First-principles data

hexagonal SiC (P6_3mc), 4H structure, tensile strain applied along [0001], other strain components free to relax / r²SCAN / Young's modulus (at small strain): 570 GPa